Crystal, Space group, Case, Functional, Remark, Result
rutile GeO₂, -, zinc dopant on a germanium site (ZnGe), DD-RSH-CAM, a charge may not be stable, full width at half maximum of the emission band at 300 K for electron capture at charge -1 0.61 eV
interstitial H in a-InGaZnO₄ at a reduced density of 4.75 g/cm³, -, -, r²SCAN, a learned potential made the glass; not checked against measurements; the RPA puts such levels lower in energy, "s.d. across samples of the charge transition level (CTL) for +1/-1 (each charge at its own lowest-energy site, hydride-only data for charge -1) 0.11 eV; standard deviation across samples of the thermodynamic (+1/-1) transition level, each charge state at its most stable site 0.16 eV"
La on Ta's site in amorphous TaN, -, mean over sites, r²SCAN, a learned potential made the glass, "Bader effective charge of La, positive for electron loss 1.47 e; atoms-in-molecules (AIM) volume of La 17.1 Å³; atomic magnetic moment of La 0.0 μB; d_min(La–X), X = any neighbouring atom 2.35 Å"
HCHO adspecies on the Si termination of Mo₅Si₃(110), -, -, optB88-vdW//rev-vdW-DF2, the same calculation in rev-vdW-DF2 missed its lab check on binding energies, "harmonic ΔG_ads at 200 °C, 10 Pa -0.54 eV; harmonic ΔG_ads at 300 °C, 10 Pa -0.27 eV; harmonic ΔG_ads at 400 °C, 10 Pa 0.00 eV"
atomic Rh adsorbed on Rh(111) precovered with 9.9 AlF per nm², -, 1.01 nm² cell, rev-vdW-DF2, -, minimum Rh(ads)-Rh(surf) bond distance 2.62 Å
BaCu₂Ga, R3̄m, r2SCAN structure, HSE06, -, v_F (Fermi-surface average) 9.08 ×10⁵ m/s
Ti adatom on a freestanding 1T-phase HfS₂ monolayer, -, -, dielectric-dependent range-separated hybrid r2SCAN, such values missed their lab check, (-1/-2) double acceptor level above the valence band 2.85 eV; (-1/-2) double acceptor level below the conduction band 0.21 eV; (-1/-2) charge transition level relative to the vacuum level -4.65 eV
F on O's site in a stack of amorphous Al₂O₃ between Ru(0001) electrodes, -, "8.2 Å from the electrode's outer plane at interface 1, in the amorphous Al2O3, at a site bonded to 3 Al, 10.5×10¹³ per cm²", LAK, one site in one model; includes another atom's leaving its site; the charge is unsure, charge state of the defect when the electrode sets the Fermi level 1 e
5-layer stack of WSe2 in AbA BcB CaC AcA CaC stacking, -, "sites lettered from the bottom, anions in capitals", optB86b-vdW, not checked against measurements, atom-averaged electrostatic potential of layer 2 minus that of layer 1 (counting from the bottom) -41.1 mV; atom-averaged electrostatic potential of layer 3 minus that of layer 2 (counting from the bottom) -50.0 mV; atom-averaged electrostatic potential of layer 4 minus that of layer 3 (counting from the bottom) -1.1 mV; atom-averaged electrostatic potential of layer 5 minus that of layer 4 (counting from the bottom) -8.9 mV
a-Ga-Zn-O (cation ratio Ga:Zn = 1:2), -, "O atom (neighbours Ga at 1.84 Å (which has 4 O), Ga at 1.84 Å (4 O), Zn at 1.96 Å (4 O)), defect-free, quenched sample 1", LAK ΔSCF on r2SCAN geometries, not checked against measurements; a learned potential made the glass, O 1s binding energy relative to the average for oxygen in the defect-free film 0.20 eV
Ti₂CN, I4₁/amd, "diffusion of titanium-site silver via titanium vacancies, an ordered alloy", optB86b-vdW on r2SCAN geometries, not checked against measurements; activation energies built on it missed their lab check, "in-plane migration barrier, (001) plane 4.71 eV; upper-bound activation energy for migration in three dimensions 5.00 eV; highest saddle-point energy for solute jumps, relative to the most stable solute–vacancy pair 3.36 eV"
YPdSi, Pmmn, "r2SCAN structure, axes a < c < b", r²SCAN, -, v_F (Fermi-surface average) 5.21 ×10⁵ m/s
BuOH adsorbed on bare Mo(110), -, "coverage 0.89 per nm², intact", vdW-DF2, the same calculation in r2SCAN+rVV10 missed its lab check, E_ads (negative for stable adsorption) -0.86 eV
aqueous reaction with reactants HF and Si(OH)(OSiH₃)(NHSiH₃)₂ and products SiH₃(NH₂) and SiF(OH)(OSiH₃)(NHSiH₃), -, "undissociated molecules at 1 mol/L in pure water, no explicit solvent", PBE0-D3(BJ)/SMD//B3LYP-D4, checked against only a few measurements; the continuum hydrates HF too weakly, free-energy change ΔG from reactants to products at 25 °C -64.3 kJ mol⁻¹
clean Ru(0001), -, "ordered monolayer of the carboxylic acid C13H26O2 (R-COOH → RCOO* + ½ H2, R = dodecyl), 3.97 molecules per nm², 1 per cell", optB88-vdW on rev-vdW-DF2 geometries, this kind of calculation missed its lab check; such changes were mostly too negative; noisy by about 0.05 eV, work function change upon coating -1.65 eV
H₂O adspecies on the Si termination of NbSi₂(101̄2), -, -, optB88-vdW//rev-vdW-DF2, the same calculation in rev-vdW-DF2 missed its lab check on binding energies, "harmonic ΔG_ads at 200 °C, 10 Pa 0.59 eV; harmonic ΔG_ads at 300 °C, 10 Pa 0.80 eV; harmonic ΔG_ads at 400 °C, 10 Pa 1.00 eV"
gas-phase reaction WO2(OiPr)2 → WO2(OH)(OiPr) + propene, -, -, ωB97M-V//PBE0-D3(BJ), not checked against measurements, enthalpy of reaction at 298 K 73.9 kJ mol⁻¹; Gibbs free energy of reaction at 298 K and 1 bar 18 kJ mol⁻¹; Gibbs free energy of reaction at 500 K and 1 bar -22 kJ mol⁻¹; Gibbs free energy of reaction at 700 K and 1 bar -63 kJ mol⁻¹
Ni₃Si, Pm3̄m, paired Ni and Si vacancies, PBEsol, the same calculation in r2SCAN missed its lab check on diffusion in compounds; uses lower magnetic states in which it wasn't relaxed, "migration energy 0.84 eV; diffusion activation energy Q, E_f + E_m, stoichiometric composition at 300 °C 4.69 eV; migration barrier E_m (reference: lowest metastable intermediate on the minimum-energy path) 0.76 eV"
charge-compensated La-doped tetragonal HfO₂ (P42/nmc) with La on 6.25% of cation sites and vacancies on 1.56% of O sites, -, "clamped to the polar phase's (001) plane at -3% biaxial strain, in its own lowest orientation, one quasi-random Hf30La2O63 cell", r²SCAN, "the same calculation in r2SCAN+rVV10 missed its lab check; the tetragonal cell is distorted, and is tetragonal only on average", "orientationally averaged static dielectric constant, clamped cell 32.5; static κ normal to the film at fixed strain, in-plane fourfold axis 39.8; minimum principal value of the static relative permittivity tensor at fixed strain 24.6; middle eigenvalue of the static dielectric tensor at fixed strain 30.2; greatest principal value of the static relative permittivity tensor at zero strain change 42.5"
adsorbed cyclo[C(CH₂CH₃)(SiH₃)CHCHCHCH] on the Si-terminated NiSi₂(111) surface, -, -, detailed balance with unit sticking on optB88-vdW//rev-vdW-DF2, the same calculation in rev-vdW-DF2 missed its lab check on binding energies, log10 of the desorption rate constant in s⁻¹ at 200 °C 8.8; log10 of the desorption rate constant in s⁻¹ at 300 °C 10.5; log10 of the desorption rate constant in s⁻¹ at 400 °C 11.6
Sm-type Li, -, r2SCAN structure, LAK + Boltzmann transport with a constant mean free path, the same calculation in r2SCAN missed its lab check, apparent carrier density 1/(e·abs(⟨R_H⟩)) at 295 K 6.54 ×10²² cm⁻³; μ_H/λ at 295 K (mean free path λ in nm) 0.965 cm2/V·s
decomposition of surface-bound N₂O to surface-bound NO and nitrogen adatom on Co(0001), -, -, harmonic transition-state theory on optB88-vdW//rev-vdW-DF2, the same calculation in rev-vdW-DF2 missed its lab check on barriers, "log10 k_f(200 °C) in s⁻¹ 9.4; log10 k_f(300 °C) in s⁻¹ 10.0; log10 k_f(400 °C) in s⁻¹ 10.4; 300 °C reverse rate constant per site at unit coverages, log10(k/s⁻¹) -5.1; log10 γ at 300 °C, γ = reaction probability per gas-surface collision -0.1"
bulk polar (Pca21) Hf0.5Zr0.5O2, -, "ordered alloy, at +1% biaxial strain in its (001) plane", HSE06 on r2SCAN+rVV10 geometries, not checked against measurements, calculated bandgap energy 5.73 eV
ordinary oxygen site in the vicinity of the interface of amorphous HfO₂ on amorphous In₂O₃, -, "2.0 Å into the amorphous HfO2 from interface 1, total charge +1, reaction: O-H → H on another O, sought towards the channel's middle", r2SCAN + harmonic transition-state theory, one path at one site in one model; only H's modes are counted; no tunnelling; not checked against measurements, k_H/k_D for the forward reaction at 125 °C 3.6; k_H/k_D for the forward reaction at 400 °C 2.3; deuterium kinetic isotope effect (k_H/k_D) for the backward reaction at 125 °C 3.3; deuterium kinetic isotope effect (k_H/k_D) for the backward reaction at 400 °C 2.3